Relaxed structures from a DFT study of Ni at the Σ9 (114)[1-10] symmetric tilt grain boundary in fcc Rh

They can include metastable forms and reference structures, such as a clean host or a free molecule. Learned potentials proposed many of the starting structures, and made any amorphous part.

A periodic cell (NiRh215, net moment 1.8 μB), relaxed in r2SCAN with the first 32 atoms held:
216
Lattice="10.7498 0 0 5.3749 11.4019 0 0 0 24.5042" pbc="T T T"
Rh 3.359 2.843 0.064
Rh 6.047 2.843 0.064
Rh 8.734 2.843 0.064
Rh 11.422 2.843 0.064
Rh 6.047 10.683 0.658
Rh 8.734 10.683 0.658
Rh 11.422 10.683 0.658
Rh 14.109 10.683 0.658
Rh 3.359 6.33 1.08
Rh 6.047 6.33 1.08
Rh 8.734 6.33 1.08
Rh 11.422 6.33 1.08
Rh 2.016 1.375 1.727
Rh 4.703 1.375 1.727
Rh 7.39 1.375 1.727
Rh 10.078 1.375 1.727
Rh 3.359 7.076 22.777
Rh 6.047 7.076 22.777
Rh 8.734 7.076 22.777
Rh 11.422 7.076 22.777
Rh 2.016 0.629 23.424
Rh 4.703 0.629 23.424
Rh 7.39 0.629 23.424
Rh 10.078 0.629 23.424
Rh 4.703 4.982 23.847
Rh 7.39 4.982 23.847
Rh 10.078 4.982 23.847
Rh 12.766 4.982 23.847
Rh 4.703 8.544 24.44
Rh 7.39 8.544 24.44
Rh 10.078 8.544 24.44
Rh 12.766 8.544 24.44
Rh 2.014 4.119 2.225
Rh 4.7 4.122 2.239
Rh 7.392 4.123 2.238
Rh 10.078 4.119 2.225
Rh 6.046 8.624 2.241
Rh 8.734 8.623 2.241
Rh 11.421 8.623 2.24
Rh 14.108 8.624 2.241
Rh 6.047 11.061 3.201
Rh 8.734 11.06 3.199
Rh 11.422 11.061 3.199
Rh 14.11 11.06 3.199
Rh 4.703 6.623 3.376
Rh 7.391 6.622 3.376
Rh 10.079 6.618 3.376
Rh 12.765 6.618 3.376
Rh 3.359 2.261 3.848
Rh 6.047 2.264 3.846
Rh 8.735 2.261 3.848
Rh 11.422 2.264 3.847
Rh 4.702 9.164 4.447
Rh 7.391 9.164 4.447
Rh 10.079 9.162 4.445
Rh 12.764 9.162 4.445
Rh 3.358 4.722 4.652
Rh 6.046 4.724 4.653
Rh 8.734 4.722 4.653
Rh 11.421 4.721 4.658
Rh 2.019 0.37 5.335
Rh 4.704 0.373 5.332
Rh 7.39 0.373 5.332
Rh 10.075 0.37 5.335
Rh 6.047 7.223 5.629
Rh 8.737 7.221 5.631
Rh 11.422 7.221 5.632
Rh 14.106 7.221 5.631
Rh 2.014 2.847 6.13
Rh 4.703 2.847 6.127
Rh 7.39 2.847 6.128
Rh 10.079 2.847 6.13
Rh 6.047 9.882 6.633
Rh 8.742 9.866 6.633
Rh 11.422 9.866 6.634
Rh 14.102 9.866 6.633
Rh 4.701 5.321 6.923
Rh 7.392 5.32 6.923
Rh 10.089 5.322 6.934
Rh 12.754 5.322 6.934
Rh 0.672 0.984 7.612
Rh 3.361 0.974 7.604
Rh 6.047 0.968 7.605
Rh 8.733 0.974 7.604
Rh 4.701 7.935 7.81
Rh 7.393 7.935 7.809
Rh 10.09 7.908 7.824
Rh 12.754 7.908 7.823
Rh 3.355 3.436 8.406
Rh 6.047 3.43 8.408
Rh 8.739 3.435 8.406
Rh 11.422 3.458 8.407
Rh 7.393 10.479 8.881
Rh 10.08 10.471 8.885
Rh 12.763 10.472 8.885
Rh 15.451 10.479 8.881
Rh 3.357 6.035 9.049
Rh 8.736 6.035 9.049
Ni 11.421 6.026 9.046
Rh 6.047 6.039 9.053
Rh 2.018 1.581 10.032
Rh 4.705 1.577 10.029
Rh 7.39 1.576 10.029
Rh 10.078 1.581 10.032
Rh 6.048 8.478 10.013
Rh 8.737 8.471 10.012
Rh 11.422 8.451 10.007
Rh 14.108 8.471 10.011
Rh 4.702 4.324 10.523
Rh 7.393 4.324 10.523
Rh 10.086 4.345 10.507
Rh 12.758 4.345 10.507
Rh 11.422 10.741 11.184
Rh 6.047 10.773 11.173
Rh 8.733 10.766 11.174
Rh 14.11 10.766 11.174
Rh 11.422 6.405 11.54
Rh 3.358 6.415 11.586
Rh 6.047 6.417 11.592
Rh 8.735 6.415 11.586
Rh 3.35 2.866 12.177
Rh 6.046 2.862 12.186
Rh 8.742 2.867 12.177
Rh 11.421 2.866 12.179
Rh 10.082 8.544 12.32
Rh 12.76 8.544 12.32
Rh 4.701 8.552 12.316
Rh 7.391 8.552 12.316
Rh 2.016 0.726 12.902
Rh 4.702 0.726 12.897
Rh 7.39 0.726 12.897
Rh 10.076 0.726 12.902
Rh 4.701 5.08 13.332
Rh 7.393 5.079 13.332
Rh 10.084 5.086 13.324
Rh 12.759 5.086 13.324
Rh 6.046 10.032 13.97
Rh 8.733 10.031 13.97
Rh 11.421 10.03 13.97
Rh 14.109 10.031 13.97
Rh 2.015 2.787 14.484
Rh 4.701 2.782 14.484
Rh 7.393 2.782 14.484
Rh 10.079 2.787 14.484
Rh 6.047 7.284 14.478
Rh 8.735 7.286 14.48
Rh 11.422 7.281 14.478
Rh 14.11 7.286 14.48
Rh 2.016 0.345 15.442
Rh 4.703 0.345 15.441
Rh 7.39 0.345 15.441
Rh 10.078 0.345 15.442
Rh 3.36 4.785 15.623
Rh 6.047 4.783 15.623
Rh 8.735 4.785 15.623
Rh 11.422 4.787 15.622
Rh 4.704 9.14 16.091
Rh 7.391 9.14 16.091
Rh 10.079 9.14 16.091
Rh 12.766 9.14 16.091
Rh 3.359 2.241 16.69
Rh 6.047 2.24 16.69
Rh 8.735 2.241 16.69
Rh 11.422 2.241 16.689
Rh 4.702 6.681 16.901
Rh 7.389 6.681 16.901
Rh 10.077 6.681 16.901
Rh 12.765 6.681 16.901
Rh 6.046 11.027 17.574
Rh 8.734 11.027 17.574
Rh 11.421 11.027 17.573
Rh 14.108 11.027 17.574
Rh 2.016 4.181 17.875
Rh 4.703 4.181 17.875
Rh 7.391 4.181 17.875
Rh 10.078 4.181 17.875
Rh 6.047 8.555 18.375
Rh 8.734 8.555 18.375
Rh 11.421 8.555 18.375
Rh 14.109 8.555 18.375
Rh 2.015 1.526 18.875
Rh 4.702 1.526 18.874
Rh 7.39 1.526 18.874
Rh 10.078 1.526 18.875
Rh 3.36 6.082 19.176
Rh 6.047 6.082 19.176
Rh 8.734 6.082 19.176
Rh 11.422 6.082 19.176
Rh 7.391 10.428 19.849
Rh 10.079 10.428 19.85
Rh 12.766 10.428 19.849
Rh 15.453 10.428 19.849
Rh 3.359 3.466 20.059
Rh 6.046 3.466 20.058
Rh 8.734 3.466 20.059
Rh 11.421 3.466 20.059
Rh 4.702 7.97 20.659
Rh 7.389 7.97 20.659
Rh 10.077 7.97 20.659
Rh 12.764 7.97 20.659
Rh 0.671 0.921 21.129
Rh 3.359 0.921 21.128
Rh 6.046 0.921 21.129
Rh 8.733 0.921 21.129
Rh 4.703 5.362 21.306
Rh 7.39 5.362 21.306
Rh 10.077 5.362 21.306
Rh 12.765 5.362 21.306
Rh 2.015 2.924 22.263
Rh 4.703 2.924 22.263
Rh 7.39 2.924 22.263
Rh 10.077 2.924 22.264
Rh 6.046 9.824 22.279
Rh 8.733 9.823 22.28
Rh 11.421 9.823 22.278
Rh 14.108 9.824 22.28

A periodic cell (NiRh215, net moment 2.9 μB), relaxed in r2SCAN with the first 32 atoms held:
216
Lattice="10.7498 0 0 5.3749 11.4019 0 0 0 24.5042" pbc="T T T"
Rh 3.359 2.843 0.064
Rh 6.047 2.843 0.064
Rh 8.734 2.843 0.064
Rh 11.422 2.843 0.064
Rh 6.047 10.683 0.658
Rh 8.734 10.683 0.658
Rh 11.422 10.683 0.658
Rh 14.109 10.683 0.658
Rh 3.359 6.33 1.08
Rh 6.047 6.33 1.08
Rh 8.734 6.33 1.08
Rh 11.422 6.33 1.08
Rh 2.016 1.375 1.727
Rh 4.703 1.375 1.727
Rh 7.39 1.375 1.727
Rh 10.078 1.375 1.727
Rh 3.359 7.076 22.777
Rh 6.047 7.076 22.777
Rh 8.734 7.076 22.777
Rh 11.422 7.076 22.777
Rh 2.016 0.629 23.424
Rh 4.703 0.629 23.424
Rh 7.39 0.629 23.424
Rh 10.078 0.629 23.424
Rh 4.703 4.982 23.847
Rh 7.39 4.982 23.847
Rh 10.078 4.982 23.847
Rh 12.766 4.982 23.847
Rh 4.703 8.544 24.44
Rh 7.39 8.544 24.44
Rh 10.078 8.544 24.44
Rh 12.766 8.544 24.44
Rh 2.014 4.121 2.229
Rh 4.701 4.124 2.229
Rh 7.389 4.123 2.23
Rh 10.077 4.122 2.228
Rh 6.046 8.624 2.241
Rh 8.733 8.624 2.24
Rh 11.421 8.624 2.24
Rh 14.108 8.625 2.24
Rh 6.047 11.062 3.199
Rh 8.735 11.063 3.199
Rh 11.422 11.063 3.199
Rh 14.109 11.063 3.199
Rh 4.7 6.624 3.381
Rh 7.393 6.624 3.381
Rh 10.078 6.622 3.375
Rh 12.765 6.622 3.376
Rh 3.359 2.268 3.846
Rh 6.047 2.268 3.846
Rh 8.735 2.268 3.845
Rh 11.422 2.268 3.848
Rh 4.702 9.167 4.444
Rh 7.391 9.167 4.444
Rh 10.078 9.166 4.444
Rh 12.764 9.165 4.444
Rh 3.357 4.725 4.655
Rh 6.046 4.726 4.656
Rh 8.735 4.725 4.655
Rh 11.421 4.727 4.659
Rh 2.016 0.38 5.33
Rh 4.704 0.379 5.331
Rh 7.39 0.379 5.331
Rh 10.078 0.38 5.33
Rh 6.047 7.225 5.628
Rh 8.738 7.228 5.634
Rh 11.421 7.226 5.635
Rh 14.105 7.228 5.635
Rh 2.018 2.849 6.134
Rh 10.075 2.849 6.134
Rh 4.704 2.852 6.129
Rh 7.39 2.852 6.129
Rh 6.047 9.878 6.627
Rh 8.736 9.878 6.629
Rh 11.421 9.874 6.627
Rh 14.107 9.878 6.629
Rh 4.701 5.325 6.929
Rh 7.392 5.325 6.929
Rh 10.08 5.326 6.935
Rh 12.762 5.325 6.935
Rh 0.672 0.984 7.608
Rh 3.362 0.977 7.604
Rh 6.047 0.974 7.61
Rh 8.732 0.977 7.604
Rh 4.701 7.939 7.81
Rh 7.393 7.939 7.81
Rh 10.087 7.945 7.83
Rh 12.757 7.946 7.83
Rh 3.36 3.438 8.413
Rh 6.047 3.432 8.414
Rh 8.734 3.438 8.413
Rh 11.422 3.449 8.413
Rh 7.392 10.482 8.876
Rh 10.086 10.469 8.879
Rh 12.757 10.469 8.879
Rh 15.451 10.482 8.876
Rh 3.357 6.047 9.059
Rh 6.046 6.041 9.057
Rh 8.736 6.047 9.059
Rh 11.421 6.062 9.072
Rh 2.017 1.581 10.024
Rh 4.706 1.573 10.031
Rh 7.389 1.573 10.03
Rh 10.078 1.581 10.025
Rh 6.048 8.479 10.011
Rh 8.741 8.484 10.01
Ni 11.422 8.473 10.008
Rh 14.104 8.484 10.01
Rh 4.704 4.328 10.531
Rh 7.39 4.328 10.531
Rh 10.08 4.331 10.536
Rh 12.764 4.331 10.536
Rh 11.422 10.725 11.155
Rh 6.047 10.777 11.167
Rh 8.734 10.775 11.162
Rh 14.109 10.775 11.162
Rh 3.357 6.425 11.595
Rh 6.046 6.423 11.598
Rh 8.735 6.425 11.595
Rh 11.421 6.442 11.582
Rh 3.36 2.849 12.184
Rh 6.046 2.85 12.185
Rh 8.732 2.849 12.184
Rh 11.421 2.85 12.186
Rh 4.697 8.559 12.311
Rh 7.395 8.559 12.311
Rh 10.088 8.568 12.275
Rh 12.753 8.568 12.275
Rh 2.017 0.712 12.907
Rh 4.708 0.709 12.9
Rh 7.384 0.709 12.9
Rh 10.075 0.712 12.907
Rh 4.702 5.068 13.327
Rh 7.392 5.069 13.327
Rh 10.081 5.075 13.329
Rh 12.762 5.075 13.329
Rh 6.046 10.021 13.974
Rh 8.736 10.02 13.973
Rh 11.421 10.018 13.961
Rh 14.105 10.02 13.973
Rh 2.016 2.775 14.486
Rh 4.703 2.772 14.486
Rh 7.391 2.772 14.486
Rh 10.078 2.775 14.486
Rh 6.047 7.277 14.47
Rh 8.736 7.279 14.469
Rh 11.422 7.279 14.458
Rh 14.108 7.279 14.469
Rh 2.017 0.335 15.444
Rh 4.705 0.335 15.443
Rh 7.389 0.335 15.443
Rh 10.076 0.335 15.444
Rh 3.358 4.778 15.618
Rh 6.047 4.776 15.621
Rh 8.736 4.778 15.618
Rh 11.422 4.778 15.62
Rh 4.703 9.131 16.091
Rh 7.392 9.131 16.091
Rh 10.081 9.131 16.09
Rh 12.764 9.131 16.09
Rh 3.36 2.232 16.691
Rh 6.047 2.233 16.691
Rh 8.734 2.232 16.691
Rh 11.422 2.231 16.691
Rh 4.702 6.673 16.898
Rh 7.39 6.673 16.897
Rh 10.077 6.674 16.899
Rh 12.764 6.674 16.899
Rh 6.046 11.021 17.575
Rh 8.734 11.021 17.576
Rh 11.421 11.021 17.574
Rh 14.108 11.02 17.575
Rh 2.016 4.174 17.874
Rh 4.703 4.175 17.873
Rh 7.391 4.175 17.873
Rh 10.078 4.174 17.874
Rh 6.047 8.549 18.374
Rh 8.734 8.549 18.375
Rh 11.421 8.548 18.374
Rh 14.108 8.549 18.375
Rh 2.015 1.521 18.876
Rh 4.702 1.521 18.876
Rh 7.39 1.521 18.876
Rh 10.077 1.521 18.876
Rh 3.359 6.077 19.173
Rh 6.047 6.076 19.173
Rh 8.735 6.077 19.173
Rh 11.422 6.076 19.174
Rh 7.391 10.424 19.85
Rh 10.078 10.424 19.851
Rh 12.766 10.424 19.851
Rh 15.453 10.424 19.85
Rh 3.359 3.463 20.058
Rh 6.046 3.463 20.059
Rh 8.734 3.463 20.058
Rh 11.421 3.463 20.058
Rh 4.702 7.966 20.657
Rh 7.389 7.966 20.657
Rh 10.077 7.966 20.658
Rh 12.764 7.966 20.658
Rh 0.671 0.918 21.13
Rh 3.359 0.918 21.129
Rh 6.046 0.918 21.129
Rh 8.734 0.918 21.129
Rh 4.703 5.36 21.305
Rh 7.39 5.36 21.305
Rh 10.077 5.36 21.306
Rh 12.765 5.36 21.306
Rh 2.015 2.923 22.263
Rh 4.702 2.923 22.263
Rh 7.39 2.923 22.263
Rh 10.077 2.923 22.264
Rh 6.045 9.821 22.28
Rh 8.733 9.821 22.279
Rh 11.42 9.822 22.28
Rh 14.108 9.821 22.278

A periodic cell (NiRh215, net moment 2.8 μB), relaxed in r2SCAN with the first 32 atoms held:
216
Lattice="10.7498 0 0 5.3749 11.4019 0 0 0 24.5042" pbc="T T T"
Rh 3.359 2.843 0.064
Rh 6.047 2.843 0.064
Rh 8.734 2.843 0.064
Rh 11.422 2.843 0.064
Rh 6.047 10.683 0.658
Rh 8.734 10.683 0.658
Rh 11.422 10.683 0.658
Rh 14.109 10.683 0.658
Rh 3.359 6.33 1.08
Rh 6.047 6.33 1.08
Rh 8.734 6.33 1.08
Rh 11.422 6.33 1.08
Rh 2.016 1.375 1.727
Rh 4.703 1.375 1.727
Rh 7.39 1.375 1.727
Rh 10.078 1.375 1.727
Rh 3.359 7.076 22.777
Rh 6.047 7.076 22.777
Rh 8.734 7.076 22.777
Rh 11.422 7.076 22.777
Rh 2.016 0.629 23.424
Rh 4.703 0.629 23.424
Rh 7.39 0.629 23.424
Rh 10.078 0.629 23.424
Rh 4.703 4.982 23.847
Rh 7.39 4.982 23.847
Rh 10.078 4.982 23.847
Rh 12.766 4.982 23.847
Rh 4.703 8.544 24.44
Rh 7.39 8.544 24.44
Rh 10.078 8.544 24.44
Rh 12.766 8.544 24.44
Rh 2.014 4.121 2.227
Rh 4.702 4.121 2.228
Rh 7.39 4.121 2.228
Rh 10.077 4.121 2.228
Rh 6.045 8.623 2.241
Rh 8.733 8.624 2.241
Rh 11.421 8.624 2.241
Rh 14.108 8.624 2.241
Rh 6.047 11.062 3.199
Rh 8.734 11.062 3.2
Rh 11.422 11.062 3.2
Rh 14.109 11.062 3.2
Rh 4.703 6.62 3.376
Rh 7.391 6.62 3.376
Rh 10.078 6.62 3.375
Rh 12.765 6.62 3.376
Rh 3.359 2.267 3.848
Rh 6.047 2.266 3.849
Rh 8.734 2.267 3.848
Rh 11.421 2.265 3.847
Rh 4.702 9.165 4.445
Rh 7.39 9.165 4.445
Rh 10.077 9.165 4.445
Rh 12.765 9.165 4.445
Rh 3.357 4.725 4.661
Rh 6.046 4.724 4.656
Rh 8.735 4.725 4.661
Rh 11.421 4.723 4.656
Rh 2.016 0.378 5.331
Rh 4.704 0.378 5.331
Rh 7.39 0.378 5.331
Rh 10.077 0.378 5.331
Rh 6.047 7.224 5.629
Rh 8.735 7.225 5.63
Rh 11.422 7.222 5.629
Rh 14.109 7.225 5.63
Rh 2.015 2.848 6.135
Rh 4.702 2.849 6.134
Rh 7.392 2.849 6.134
Rh 10.079 2.848 6.135
Rh 6.047 9.879 6.629
Rh 8.734 9.877 6.628
Rh 11.421 9.877 6.628
Rh 14.109 9.877 6.628
Rh 4.702 5.322 6.931
Rh 7.391 5.322 6.931
Rh 10.078 5.32 6.93
Rh 12.765 5.321 6.93
Rh 0.672 0.976 7.606
Rh 3.362 0.972 7.61
Rh 6.047 0.973 7.608
Rh 8.732 0.973 7.61
Rh 4.703 7.937 7.812
Rh 7.391 7.937 7.812
Rh 10.083 7.935 7.815
Rh 12.761 7.935 7.815
Rh 3.355 3.433 8.421
Rh 6.047 3.433 8.414
Rh 8.739 3.433 8.421
Rh 11.422 3.437 8.432
Rh 7.391 10.479 8.883
Rh 10.081 10.474 8.885
Rh 12.762 10.474 8.885
Rh 15.452 10.479 8.883
Rh 3.36 6.041 9.059
Rh 6.046 6.04 9.057
Rh 8.733 6.041 9.059
Rh 11.421 6.046 9.072
Rh 2.017 1.58 10.034
Rh 4.705 1.573 10.032
Rh 7.391 1.573 10.032
Rh 10.078 1.58 10.034
Rh 6.048 8.478 10.014
Rh 8.737 8.475 10.019
Rh 11.422 8.451 10.023
Rh 14.108 8.475 10.019
Rh 4.701 4.323 10.53
Rh 7.393 4.323 10.53
Rh 10.088 4.357 10.548
Rh 12.756 4.357 10.548
Rh 11.422 10.749 11.184
Rh 6.047 10.768 11.176
Rh 8.735 10.77 11.175
Rh 14.108 10.77 11.175
Rh 3.362 6.417 11.593
Rh 6.046 6.419 11.597
Rh 8.731 6.416 11.593
Ni 11.421 6.417 11.588
Rh 3.356 2.857 12.188
Rh 6.046 2.854 12.186
Rh 8.737 2.857 12.188
Rh 11.421 2.855 12.185
Rh 10.094 8.509 12.32
Rh 12.748 8.508 12.321
Rh 4.696 8.554 12.317
Rh 7.396 8.554 12.317
Rh 2.017 0.718 12.907
Rh 4.705 0.716 12.907
Rh 7.387 0.716 12.907
Rh 10.076 0.718 12.907
Rh 4.699 5.065 13.328
Rh 7.395 5.065 13.328
Rh 10.096 5.095 13.313
Rh 12.747 5.095 13.313
Rh 6.046 10.026 13.972
Rh 8.741 10.023 13.965
Rh 11.421 10.016 13.969
Rh 14.102 10.023 13.965
Rh 2.014 2.782 14.484
Rh 4.702 2.775 14.488
Rh 7.391 2.775 14.488
Rh 10.079 2.782 14.484
Rh 6.047 7.279 14.472
Rh 8.73 7.279 14.479
Rh 11.422 7.272 14.462
Rh 14.114 7.279 14.479
Rh 2.018 0.339 15.443
Rh 4.705 0.337 15.445
Rh 7.389 0.337 15.445
Rh 10.076 0.339 15.443
Rh 3.357 4.781 15.616
Rh 6.047 4.78 15.621
Rh 8.737 4.781 15.616
Rh 11.422 4.787 15.61
Rh 4.702 9.136 16.088
Rh 7.393 9.136 16.088
Rh 10.079 9.133 16.091
Rh 12.766 9.133 16.091
Rh 3.358 2.235 16.691
Rh 6.047 2.236 16.692
Rh 8.735 2.235 16.691
Rh 11.422 2.236 16.689
Rh 4.701 6.677 16.899
Rh 7.39 6.677 16.899
Rh 10.077 6.675 16.9
Rh 12.764 6.675 16.9
Rh 6.046 11.024 17.574
Rh 8.733 11.023 17.576
Rh 11.421 11.021 17.575
Rh 14.109 11.023 17.576
Rh 2.015 4.176 17.872
Rh 4.701 4.178 17.871
Rh 7.393 4.178 17.871
Rh 10.079 4.176 17.873
Rh 6.047 8.552 18.372
Rh 8.734 8.551 18.374
Rh 11.421 8.55 18.375
Rh 14.109 8.551 18.374
Rh 2.015 1.523 18.875
Rh 4.702 1.522 18.876
Rh 7.39 1.522 18.876
Rh 10.077 1.523 18.875
Rh 3.36 6.078 19.174
Rh 6.047 6.079 19.174
Rh 8.734 6.078 19.174
Rh 11.422 6.078 19.174
Rh 7.391 10.425 19.85
Rh 10.078 10.426 19.851
Rh 12.766 10.426 19.851
Rh 15.453 10.425 19.85
Rh 3.359 3.464 20.057
Rh 6.046 3.465 20.056
Rh 8.734 3.464 20.057
Rh 11.421 3.464 20.058
Rh 4.702 7.967 20.658
Rh 7.389 7.967 20.657
Rh 10.077 7.967 20.658
Rh 12.764 7.967 20.658
Rh 0.671 0.919 21.129
Rh 3.359 0.919 21.129
Rh 6.046 0.92 21.128
Rh 8.734 0.919 21.129
Rh 4.702 5.361 21.305
Rh 7.39 5.361 21.306
Rh 10.077 5.361 21.306
Rh 12.765 5.361 21.306
Rh 2.015 2.923 22.263
Rh 4.702 2.923 22.263
Rh 7.39 2.923 22.263
Rh 10.077 2.923 22.263
Rh 6.046 9.822 22.279
Rh 8.733 9.822 22.279
Rh 11.42 9.823 22.279
Rh 14.108 9.822 22.28

A periodic cell (NiRh215, net moment 2.2 μB), relaxed in r2SCAN with the first 32 atoms held:
216
Lattice="10.7498 0 0 5.3749 11.4019 0 0 0 24.5042" pbc="T T T"
Rh 3.359 2.843 0.064
Rh 6.047 2.843 0.064
Rh 8.734 2.843 0.064
Rh 11.422 2.843 0.064
Rh 6.047 10.683 0.658
Rh 8.734 10.683 0.658
Rh 11.422 10.683 0.658
Rh 14.109 10.683 0.658
Rh 3.359 6.33 1.08
Rh 6.047 6.33 1.08
Rh 8.734 6.33 1.08
Rh 11.422 6.33 1.08
Rh 2.016 1.375 1.727
Rh 4.703 1.375 1.727
Rh 7.39 1.375 1.727
Rh 10.078 1.375 1.727
Rh 3.359 7.076 22.777
Rh 6.047 7.076 22.777
Rh 8.734 7.076 22.777
Rh 11.422 7.076 22.777
Rh 2.016 0.629 23.424
Rh 4.703 0.629 23.424
Rh 7.39 0.629 23.424
Rh 10.078 0.629 23.424
Rh 4.703 4.982 23.847
Rh 7.39 4.982 23.847
Rh 10.078 4.982 23.847
Rh 12.766 4.982 23.847
Rh 4.703 8.544 24.44
Rh 7.39 8.544 24.44
Rh 10.078 8.544 24.44
Rh 12.766 8.544 24.44
Rh 2.014 4.12 2.228
Rh 4.701 4.118 2.227
Rh 7.389 4.119 2.231
Rh 10.077 4.119 2.227
Rh 6.046 8.622 2.241
Rh 8.733 8.622 2.241
Rh 11.421 8.623 2.24
Rh 14.108 8.623 2.241
Rh 6.048 11.059 3.2
Rh 8.734 11.059 3.2
Rh 11.421 11.06 3.2
Rh 14.109 11.06 3.199
Rh 4.703 6.618 3.375
Rh 7.391 6.619 3.376
Rh 10.078 6.618 3.375
Rh 12.765 6.618 3.376
Rh 3.358 2.262 3.847
Rh 11.423 2.262 3.847
Rh 6.044 2.263 3.851
Rh 8.737 2.263 3.851
Rh 4.702 9.162 4.445
Rh 7.39 9.162 4.447
Rh 10.079 9.162 4.445
Rh 12.765 9.162 4.445
Rh 3.358 4.72 4.655
Rh 6.046 4.723 4.654
Rh 8.734 4.723 4.654
Rh 11.421 4.72 4.654
Rh 2.016 0.372 5.335
Rh 4.702 0.371 5.333
Rh 7.391 0.373 5.331
Rh 10.079 0.371 5.333
Rh 6.046 7.22 5.63
Rh 8.735 7.22 5.63
Rh 11.422 7.218 5.63
Rh 14.108 7.218 5.63
Rh 2.015 2.844 6.134
Rh 4.702 2.845 6.131
Rh 7.391 2.846 6.128
Rh 10.079 2.845 6.13
Rh 6.043 9.866 6.632
Rh 8.738 9.866 6.632
Rh 11.423 9.87 6.63
Rh 14.108 9.87 6.63
Rh 4.697 5.315 6.933
Rh 7.39 5.317 6.927
Rh 10.083 5.315 6.933
Rh 12.765 5.311 6.934
Rh 0.674 0.97 7.609
Rh 3.358 0.97 7.609
Rh 6.047 0.97 7.604
Rh 8.735 0.97 7.604
Rh 4.698 7.924 7.817
Rh 7.391 7.935 7.813
Rh 10.084 7.924 7.817
Rh 12.766 7.924 7.815
Rh 3.349 3.425 8.434
Rh 6.044 3.429 8.407
Rh 8.738 3.429 8.407
Rh 11.432 3.425 8.434
Rh 7.39 10.475 8.884
Rh 10.08 10.475 8.884
Rh 12.765 10.476 8.884
Rh 15.451 10.475 8.884
Rh 3.344 6.019 9.069
Rh 6.045 6.035 9.053
Rh 8.735 6.035 9.053
Rh 11.436 6.019 9.069
Rh 2.017 1.586 10.035
Rh 4.702 1.578 10.031
Rh 7.391 1.573 10.034
Rh 10.082 1.578 10.031
Rh 6.046 8.473 10.016
Rh 8.736 8.473 10.016
Rh 11.425 8.468 10.019
Rh 14.107 8.468 10.02
Rh 4.708 4.321 10.523
Rh 7.391 4.319 10.524
Rh 10.073 4.321 10.523
Ni 12.766 4.34 10.506
Rh 6.046 10.764 11.179
Rh 8.735 10.764 11.179
Rh 11.421 10.765 11.18
Rh 14.11 10.765 11.179
Rh 3.351 6.396 11.587
Rh 6.045 6.413 11.588
Rh 8.736 6.413 11.588
Rh 11.43 6.396 11.587
Rh 3.337 2.896 12.152
Rh 6.04 2.864 12.192
Rh 8.739 2.864 12.193
Rh 11.443 2.896 12.152
Rh 4.699 8.539 12.323
Rh 7.39 8.548 12.32
Rh 10.081 8.539 12.323
Rh 12.765 8.54 12.325
Rh 2.015 0.74 12.89
Rh 4.695 0.736 12.898
Rh 7.39 0.728 12.901
Rh 10.085 0.736 12.898
Rh 4.704 5.085 13.335
Rh 7.39 5.081 13.334
Rh 10.077 5.085 13.335
Rh 12.765 5.078 13.324
Rh 6.046 10.036 13.962
Rh 8.734 10.036 13.962
Rh 11.419 10.039 13.966
Rh 14.111 10.039 13.966
Rh 2.016 2.787 14.475
Rh 4.698 2.786 14.483
Rh 7.391 2.785 14.488
Rh 10.083 2.786 14.483
Rh 6.048 7.287 14.482
Rh 8.735 7.287 14.482
Rh 11.423 7.287 14.483
Rh 14.109 7.287 14.483
Rh 2.015 0.347 15.436
Rh 4.701 0.347 15.44
Rh 7.391 0.347 15.442
Rh 10.08 0.347 15.44
Rh 3.358 4.785 15.625
Rh 6.046 4.786 15.625
Rh 8.735 4.786 15.625
Rh 11.424 4.785 15.625
Rh 4.705 9.143 16.09
Rh 7.391 9.143 16.087
Rh 10.078 9.143 16.09
Rh 12.766 9.142 16.087
Rh 3.357 2.242 16.689
Rh 6.045 2.242 16.689
Rh 8.736 2.242 16.69
Rh 11.423 2.242 16.689
Rh 4.702 6.683 16.901
Rh 7.389 6.683 16.901
Rh 10.077 6.683 16.901
Rh 12.764 6.683 16.901
Rh 6.047 11.029 17.572
Rh 8.732 11.029 17.572
Rh 11.42 11.029 17.572
Rh 14.109 11.029 17.572
Rh 2.016 4.182 17.878
Rh 4.702 4.182 17.876
Rh 7.391 4.181 17.876
Rh 10.079 4.182 17.876
Rh 6.047 8.556 18.373
Rh 8.734 8.556 18.374
Rh 11.421 8.557 18.374
Rh 14.109 8.557 18.374
Rh 2.015 1.527 18.875
Rh 4.701 1.527 18.873
Rh 7.39 1.528 18.872
Rh 10.078 1.527 18.874
Rh 3.36 6.084 19.176
Rh 6.047 6.083 19.176
Rh 8.734 6.083 19.176
Rh 11.422 6.084 19.176
Rh 7.391 10.43 19.848
Rh 10.078 10.43 19.849
Rh 12.766 10.43 19.848
Rh 15.453 10.43 19.849
Rh 3.359 3.467 20.06
Rh 6.046 3.467 20.059
Rh 8.734 3.467 20.059
Rh 11.421 3.467 20.06
Rh 4.702 7.971 20.658
Rh 7.389 7.971 20.658
Rh 10.076 7.971 20.658
Rh 12.764 7.972 20.658
Rh 0.671 0.922 21.129
Rh 3.359 0.922 21.129
Rh 6.046 0.922 21.127
Rh 8.733 0.922 21.128
Rh 4.702 5.363 21.306
Rh 7.39 5.363 21.306
Rh 10.077 5.363 21.306
Rh 12.765 5.363 21.306
Rh 2.015 2.924 22.264
Rh 4.703 2.924 22.264
Rh 7.39 2.924 22.263
Rh 10.077 2.924 22.264
Rh 6.046 9.824 22.278
Rh 8.733 9.824 22.279
Rh 11.42 9.824 22.278
Rh 14.108 9.824 22.278
